DFT results

formula & space group & theory & remark & result \\
\hline
Mg$_{2}$Cd$_{3}$S$_{3}$Se$_{2}$ & R3m & DFT-PBEsol & without LO-TO splitting & highest zone-center phonon frequency 354 cm⁻¹ \\
CsO$_{3}$Br & R3m & DFT-r2SCAN & - & volume 20.2 Å³ per atom \\